Within HSE06, HfScMn4Al8 (space group P4/mmm) (remark: doubtful: it includes the strain energy of another functional's geometry) is found to have an enthalpy of mixing ΔH_mix from the I4/mmm end members ScMn2Al4 and HfMn2Al4 of 7.424 meV per atom.